Simulation summary

We ran DFT (r2SCAN) on a neutral N interstitial in NiCuAl (I4mm) (27-atom cell) and found that its max. displacement of host atoms is 0.466 Å.